{"formula": "orthorhombic Pb3O4", "sg": "#55", "case": "-1% biaxial strain in the (001) plane", "xc": "r2SCAN", "CBM effective mass [m_0]": 0.55}
{"formula": "rhombohedral Y4Ti3O12", "sg": "#148", "xc": "MACE-MPA-0 (machine-learned potential)", "C44 [GPa]": 89.22, "ν_VRH": 0.301, "longitudinal sound velocity vl (polycrystalline) [km/s]": 7.368, "transverse sound velocity vt of the polycrystalline aggregate [km/s]": 3.932, "Debye temperature (elastic) [K]": 577.0}
{"formula": "tetragonal ZrNbGa", "sg": "#139", "case": "+1% uniaxial strain along [110]", "xc": "PET-OMAD-S (machine-learned potential)", "cell volume per atom [A^3/atom]": 18.6}
{"formula": "rhombohedral MgPb5Se6", "sg": "#155", "xc": "MGGAC", "theoretical smallest valence-to-conduction band gap at the same k-point [eV]": 1.824}
{"formula": "Pd2Ni", "sg": "Pnma", "case": "no spin", "xc": "r2SCAN", "length of lattice vector a [Å]": 5.349, "unit-cell parameter b [Å]": 3.822, "c [Å]": 7.956, "D_calc [g cm⁻³]": 11.09, "mean nearest-neighbour (NN) spacing [Å]": 2.581}
{"formula": "triclinic C20H20S2", "sg": "#2", "xc": "r2SCAN", "remark": "doubtful", "CBM effective mass [m_0]": 2.33}
{"formula": "orthorhombic V2CoGa", "sg": "#40", "xc": "PBEsol", "cell volume per atom [A^3/atom]": 12.3}
{"formula": "Y2SnTe4", "sg": "Cm", "xc": "LDA", "CBM effective mass [m_0]": 0.32}
{"formula": "delta-Ni2Si", "case": "+2% uniaxial strain along [010]", "xc": "SCAN+rVV10", "N(E) within ~0.4 eV of EF [states/eV per atom]": 0.405}
{"formula": "CsAgO2", "sg": "Cmcm", "xc": "r2SCAN", "remark": "doubtful", "CBM effective mass [m_0]": 1.77}
{"formula": "monoclinic In3Al5PAs7", "sg": "#6", "xc": "PBE0-1/3", "absorption edge at α = 10 μm⁻¹ [eV]": 3.926, "reflectance at 589 nm [%]": 22.95, "refractive index n (λ = 589 nm)": 2.839, "Im(ñ) at 589 nm": 0.000, "refractive index n (λ = 193 nm)": 2.787, "Im(ñ) at 193 nm": 3.316}
{"formula": "triclinic Au2CuAlTe4", "sg": "#1", "xc": "rev-vdW-DF2", "N(E) within ~0.4 eV of EF [states/eV per atom]": 0.522}